| compound | symmetry | functional | static εr |
|---|---|---|---|
| cerium magnesium hydride (CeMg₂H₇) | P4₁2₁2 | r2SCAN and PBEsol+U | 17.6 |
| N7 Si4 Sr1 Yb1 | P6₃mc | r2SCAN and HSE06 | 14.2 |